Calculated properties

With r2SCAN + SOC, we obtain for Y$_2$Mn$_5$Co$_{12}$ (space group R$\bar{3}$m) an Y orbital moment for magnetization along the c axis of -0.016 μ_B and a m$_{orb}$(Y) for M ∥ a of -0.011 μ_B.

Calculations on ZrTi$_2$Co$_9$ (space group R$\bar{3}$m) with r2SCAN + SOC yield a Zr orbital moment for magnetization along the c axis of -0.024 μ_B, a Ti orbital moment for magnetization along the c axis of -0.030 μ_B, a m$_{orb}$(Zr) for M ∥ a of -0.025 μ_B and a m$_{orb}$(Ti) for M ∥ a of -0.034 μ_B.

With r2SCAN + SOC, we obtain for BaFeP (space group P4/nmm) a m$_{orb}$(Fe) for M ∥ [1 $\bar{1}$ 0] of 0.069 μ_B and a Fe orbital moment for magnetization along the c axis of 0.055 μ_B.

With r2SCAN + SOC, we obtain for Mn2WO5 (space group C2/c) an orbital moment μ$_L$ of W for spins parallel to [1 0 0.89] of -0.004 μ_B.

Calculations on Ti3FeNi2 (space group Cmmm) with r2SCAN + SOC yield an orbital magnetic moment of iron with spins along the b axis of 0.030 μ_B and a m$_{orb}$(Fe) for M ∥ a of 0.026 μ_B.

Calculations on Ti$_3$MnGa$_2$C$_2$ (space group P3m1) with r2SCAN + SOC yield a Mn orbital moment for magnetization along the c axis of 0.009 μ_B and a m$_{orb}$(Mn) for M ∥ a of 0.011 μ_B.

Calculations on FePd$_5$Se (space group P4/mmm) with r2SCAN + SOC yield a Fe orbital moment for magnetization along the c axis of 0.069 μ_B and a m$_{orb}$(Fe) for M ∥ a of 0.064 μ_B.

Calculations on Mn4Zn5 (space group I4/mmm) with r2SCAN + SOC yield a Mn orbital moment for magnetization along the c axis of 0.008 μ_B and a m$_{orb}$(Mn) for M ∥ a of 0.008 μ_B.

With r2SCAN + SOC, we obtain for La$_3$Fe$_2$Al$_3$ (space group C2/m) an orbital moment μ$_L$ of Fe for spins parallel to [0.07 0 1] of 0.051 μ_B and a m$_{orb}$(Fe) for M ∥ [2 0 $\bar{1}$] of 0.042 μ_B.

Calculations on MnFePd14 (space group P4/mmm) with r2SCAN + SOC yield a Mn orbital moment for magnetization along the c axis of 0.014 μ_B, a Fe orbital moment for magnetization along the c axis of 0.054 μ_B, a m$_{orb}$(Mn) for M ∥ [110] of 0.015 μ_B and a m$_{orb}$(Fe) for M ∥ [110] of 0.062 μ_B.

Calculations on MnTaO$_4$ (space group C2/m) with r2SCAN + SOC yield an orbital moment μ$_L$ of Mn for spins parallel to [1 0 0.05] of -0.026 μ_B.

With r2SCAN + SOC, we obtain for MnPd$_6$Sn (space group P4/mmm) a Mn orbital moment for magnetization along the c axis of 0.015 μ_B and a m$_{orb}$(Mn) for M ∥ a of 0.016 μ_B.

Calculations on Nb$_2$CoPt$_9$ (space group P4/mmm) with r2SCAN + SOC yield a m$_{orb}$(Nb) for M ∥ a of 0.002 μ_B and an orbital magnetic moment of niobium with spins along the b axis of -0.001 μ_B.

With r2SCAN + SOC, we obtain for Ni$_3$Pt$_2$Cu$_3$ (space group Pmmm) a Pt orbital moment for magnetization along the c axis of 0.065 μ_B and a m$_{orb}$(Pt) for M ∥ a of 0.072 μ_B.

With r2SCAN + SOC, we obtain for MnFeB$_3$ (space group Cmcm) a Mn orbital moment for magnetization along the c axis of 0.005 μ_B, a Fe orbital moment for magnetization along the c axis of 0.040 μ_B, an orbital moment μ$_L$ of Mn for spins parallel to [1 0.71 0] of 0.001 μ_B and an orbital moment μ$_L$ of Fe for spins parallel to [1 0.71 0] of 0.033 μ_B.

With r2SCAN + SOC, we obtain for Ti$_3$FeRu$_4$ (space group P4/mmm) a Fe orbital moment for magnetization along the c axis of 0.058 μ_B and a m$_{orb}$(Fe) for M ∥ a of 0.062 μ_B.

With r2SCAN + SOC, we obtain for Mn$_3$SnN antiperovskite a m$_{orb}$(Mn) for M ∥ [111] of 0.019 μ_B and a m$_{orb}$(Mn) for M ∥ [1 $\bar{1}$ 0] of 0.013 μ_B.

With r2SCAN + SOC, we obtain for MnPt$_2$Zn$_2$ (space group Cmmm) a m$_{orb}$(Mn) for M ∥ a of 0.031 μ_B and an orbital magnetic moment of manganese with spins along the b axis of 0.030 μ_B.

Calculations on VPdPt$_2$ (space group P4/mmm) with r2SCAN + SOC yield a Pd orbital moment for magnetization along the c axis of -0.007 μ_B, a m$_{orb}$(V) for M ∥ [110] of 0.003 μ_B, a m$_{orb}$(Pd) for M ∥ [110] of 0.002 μ_B and a m$_{orb}$(Pt) for M ∥ [110] of 0.065 μ_B.

With r2SCAN + SOC, we obtain for KLiMnI$_4$ (space group I$\bar{4}$) a Mn orbital moment for magnetization along the c axis of 0.039 μ_B, an I orbital moment for magnetization along the c axis of 0.002 μ_B, a m$_{orb}$(Mn) for M ∥ [430] of 0.018 μ_B and a m$_{orb}$(I) for M ∥ [430] of 0.003 μ_B.

Calculations on Ni3Ir (space group Pnma) with r2SCAN + SOC yield an orbital magnetic moment of iridium with spins along the b axis of 0.036 μ_B and an Ir orbital moment for magnetization along the c axis of 0.078 μ_B.

With r2SCAN + SOC, we obtain for V$_5$W$_2$Fe (space group I4/mmm) a Fe orbital moment for magnetization along the c axis of 0.045 μ_B.

Calculations on MnAuAl$_2$ (space group P4/mmm) with r2SCAN + SOC yield a Mn orbital moment for magnetization along the c axis of 0.015 μ_B and a m$_{orb}$(Mn) for M ∥ a of 0.019 μ_B.

Calculations on W$_2$MnNi$_9$ (space group P4/mmm) with r2SCAN + SOC yield a W orbital moment for magnetization along the c axis of -0.106 μ_B, a Mn orbital moment for magnetization along the c axis of 0.018 μ_B, a m$_{orb}$(W) for M ∥ a of -0.089 μ_B and a m$_{orb}$(Mn) for M ∥ a of 0.016 μ_B.

With r2SCAN + SOC, we obtain for ZrVPd$_6$ (space group P4/mmm) a V orbital moment for magnetization along the c axis of 0.000 μ_B, a m$_{orb}$(Zr) for M ∥ a of 0.005 μ_B and a m$_{orb}$(V) for M ∥ a of -0.018 μ_B.

Calculations on Ti$_5$FeIr$_4$ (space group P4/mmm) with r2SCAN + SOC yield a Fe orbital moment for magnetization along the c axis of 0.028 μ_B and a m$_{orb}$(Fe) for M ∥ a of 0.026 μ_B.

Calculations on Fe$_2$Pd$_9$Te (space group P4/mmm) with r2SCAN + SOC yield a Fe orbital moment for magnetization along the c axis of 0.054 μ_B and a m$_{orb}$(Fe) for M ∥ [110] of 0.062 μ_B.

Calculations on CrCoGaC (space group P$\bar{3}$m1) with r2SCAN + SOC yield an orbital moment μ$_L$ of Cr for spins parallel to [0.50 1 −0.34] of -0.007 μ_B, an orbital moment μ$_L$ of Co for spins parallel to [0.50 1 −0.34] of 0.004 μ_B, an orbital moment μ$_L$ of Cr for spins parallel to [0.50 1 0.12] of 0.006 μ_B and an orbital moment μ$_L$ of Co for spins parallel to [0.50 1 0.12] of 0.005 μ_B.

Calculations on CoRh$_3$Ir$_4$ (space group C2/m) with r2SCAN + SOC yield an orbital moment μ$_L$ of Co for spins parallel to [−0.17 0 1] of 0.082 μ_B.

With r2SCAN + SOC, we obtain for Zr$_3$Co$_2$In$_2$ (space group Cmmm) a Co orbital moment for magnetization along the c axis of 0.051 μ_B.

Calculations on ScCo$_4$Sn$_4$Ge$_2$ (space group I$\bar{4}$2m) with r2SCAN + SOC yield a Sc orbital moment for magnetization along the c axis of 0.004 μ_B.

Calculations on HfCo$_3$Al$_2$ (space group P$\bar{3}$m1) with r2SCAN + SOC yield an orbital moment μ$_L$ of Hf for spins parallel to [0.50 1 −0.65] of -0.003 μ_B and a m$_{orb}$(Hf) for M ∥ a of -0.004 μ_B.